Within HSE12, the (10-10) surface of MgHfSn2 (space group R-3m) (8.6 Å film) (remark: doubtful: it includes the strain energy of another functional's geometry) is found to have a surface energy per unit area of 0.92 J m-2. Within SevenNet-0 (machine-learned potential), a (0001)-oriented surface of Al4Cu2Fe (space group R-3m, #166) (film thickness 19.7 Å) is found to have a surface energy per unit area of 0.99 J m-2. A (100)-oriented surface of Mg4Zr5 (space group I4/mmm, #139) (film thickness 18.8 Å) was studied in DFT-HSE06 (remark: doubtful: it includes the strain energy of another functional's geometry), where its surface energy per unit area equals 1.54 J m-2. A (11-20)-oriented surface of C4Hf2SiTi (space group P3m1, #156) (film thickness 6.8 Å) was studied in HISS (remark: doubtful: it includes the strain energy of another functional's geometry), where its surface energy per unit area equals 1.74 J m-2. A (110)-oriented surface of Heusler MnRu2Sn (film thickness 6.5 Å) was studied in r2SCAN+rVV10 (remark: not the ground state), where its surface energy per unit area equals 2.23 J m-2. Within rMS-RPBEl, the (100) surface of TiWCu (space group P4/nmm) (7.8 Å film) (remark: doubtful: it includes the strain energy of another functional's geometry) is found to have a surface energy per unit area of 2.83 J m-2. A (100)-oriented surface of GeNiTa (space group Pnma, #62) (film thickness 12.4 Å) was studied in N12 (remark: doubtful: it includes the strain energy of another functional's geometry), where its surface energy per unit area equals 2.98 J m-2. Within DFT-HSE06, a (110)-oriented surface of MgTe3Zn2 (space group Cmc2_1, #36) (film thickness 12.8 Å) is found to have a surface energy per unit area of 0.26 J m-2. Within DFT-PBEsol, a (110)-oriented surface of AgAuZr4 (space group P4/mmm, #123) (film thickness 4.6 Å) is found to have a surface energy per unit area of 1.75 J m-2. Within DFT-HSE06, a (110)-oriented surface of Au2InTh (space group Fm-3m, #225) (film thickness 7.5 Å) (remark: doubtful: it includes the strain energy of another functional's geometry) is found to have a surface energy per unit area of 1.11 J m-2. A (001)-oriented surface of Al3Fe2 (space group I4/mmm, #139) (film thickness 7.1 Å) was studied in DFT-PBEsol, where its surface energy per unit area equals 1.31 J m-2. A (110)-oriented surface of C3HfTaV (space group I4mm, #107) (film thickness 4.4 Å) was studied in DFT-PBEsol, where its surface energy per unit area equals 1.83 J m-2. The (010) surface of Sc5TiAs6 (space group C2/m) (17.0 Å film) was studied in BEEF-vdW (remark: doubtful: it includes the strain energy of another functional's geometry), where its surface energy per unit area equals 1.30 J m-2. The (110) surface of V5WRu4 (space group P4/mmm) (8.5 Å film) was studied in DFT-PBEsol, where its surface energy per unit area equals 2.83 J m-2. The (001) surface of SnGeO4 (space group Pmmm) (9.8 Å film) was studied in optB86b-vdW (remark: doubtful: it includes the strain energy of another functional's geometry), where its surface energy per unit area equals 1.36 J m-2. Within MACE-MPA-0 (machine-learned potential), a (100)-oriented surface of GeSc6Te5 (space group C2/m, #12) (film thickness 10.0 Å) is found to have a surface energy per unit area of 0.80 J m-2.